DFT results

* β-gallium nitride, neutral V_Ga center, 32-atom cell: DFT (PBE) net spin moment of the cell 3 μB, largest spin moment on one atom 0.463 μB
* rhombohedral Sc2Se2Te (space group R3m): DFT-LDA calculated smallest direct gap 0.985 eV
* tetragonal lanthanum nickel borocarbide (space group I4/mmm), neutral V_La center, 30-atom cell, from the pure elements: LAK (remark: doubtful: it includes the strain energy of another functional's geometry) formation energy 3.45 eV
* WMoS4 (space group P-6m2), neutral Mo-on-S antisite (next to 3 Mo), 24-atom cell: rev-vdW-DF2 mean outward shift of the defect site's first shell of neighbours -0.043 Å, largest shift of a host atom 0.066 Å
* tetragonal CuBiOTe (space group P4/nmm), neutral Cu_Te center, 32-atom cell, from the pure elements: DFT (PBE) (remark: doubtful: it includes the strain energy of another functional's geometry) formation energy 1.84 eV
* SnSi3Ge4 (space group P-43m): MACE-MPA-0 (machine-learned potential) volume 23.2 Å³/atom
* tetragonal LaIrIn5 (space group P4/mmm), Pt_Ir center, 1 in 4: DFT (PBE) density of states within about 0.4 eV of the Fermi level 0.358 states/eV per atom
* monoclinic TiGeSi (space group C2/c), (001) surface plane, 10.9 Å film: SevenNet-l3i5 (machine-learned potential) surface energy 1.43 J/m2
* CO2 (space group P3121): PBE0@PBE calculated widest gap near the Fermi level 9.334 eV, calculated gap between filled and empty levels 9.334 eV
* Hf2Ti6CN7 (space group I4/mmm), Sn substituting for Ti (next to 1 C and 5 N), 1 in 12: DFT (PBEsol) lattice constant a 6.128 Å, lattice constant c 8.702 Å, mean distance from the doped site to its 6 nearest neighbours 2.192 Å, change in volume per atom 2.095 %
* hexagonal diplatinum silicide: r2SCAN meta-GGA density of states within about 0.4 eV of the Fermi level 0.199 states/eV per atom
* beta-iron monoboride, (001) surface plane, 8.0 Å film: optB86b-vdW (remark: doubtful: it includes the strain energy of another functional's geometry) surface energy 3.32 J/m2
* monoclinic potassium dithioferrate (space group C2/c), Se_S center, 1 in 16: PBE0 (remark: doubtful) net spin moment of the cell 0.000 μB
* trigonal ordered Sc0.5Al0.5N (space group P-3m1), Ti_Sc center (site 1 of 2), 1 in 12: PET-OMat-S (machine-learned potential) substitution energy 0.22 eV
* trigonal ordered Ga0.5Al1.5BN3 (space group P31m): DFT (PBEsol) hole mass (harmonic mean over directions) 0.704 m_e, highest zone-centre vibration of the computed cell 935.6 cm⁻¹, energy of mixing from GaAlN2 and BAlN2 in the P3m1 structure -46.34 meV/atom
* φ-AgIn2 (space group I4/mcm), (101) surface, 10.8 Å film: DFT (PBEsol) work function 4.14 eV
* MgSnCS (space group R3m), (11-20) surface, 5.7 Å film: DFT (PBEsol) surface energy -0.20 J/m2
* orthorhombic ThTiB4 (space group Cmmm), Lu_Th center, 1 in 4: r²SCAN+SOC (remark: doubtful: it includes the strain energy of another functional's geometry) substitution energy 0.11 eV
* cubic Laves phase CaPd2, Ni_Pd center, 1 in 16: DFT (PBE) density of states within about 0.4 eV of the Fermi level 0.550 states/eV per atom
* hexagonal cesium calcium bromide (space group P63/mmc), neutral V_Br center, 30-atom cell: HSE06 hybrid DFT calculated widest gap near the Fermi level 3.821 eV, calculated gap between filled and empty levels 1.070 eV, net spin moment of the cell 1 μB, largest spin moment on one atom 0.061 μB
* cubic YIn3N4 (space group Pm-3m): r2SCAN meta-GGA (remark: doubtful: the average over energy may be far from the value at the Fermi level itself, and can even change the other way) density of states within about 0.4 eV of the Fermi level 0.149 states/eV per atom
* rhombohedral Nb2WMo2 (space group R-3m), (0001) surface plane, 9.2 Å film: DFT (PBEsol) density of states within about 0.2 eV of the Fermi level 0.900 states/eV per atom
* hexagonal Pt2Si3 (space group P63/mmc), (0001) surface plane, 6.0 Å film: DFT-LDA (remark: doubtful: it includes the strain energy of another functional's geometry) surface energy 1.41 J/m2
* orthorhombic Mg5ZnO6 (space group Amm2), Na_Mg center (site 3 of 5), 1 in 20: DFT (PBEsol) lattice constant a 4.214 Å, lattice constant b 3.507 Å, lattice constant c 18.19 Å, mean distance from the doped site to its 5 nearest neighbours 2.210 Å, change in volume per atom 0.751 %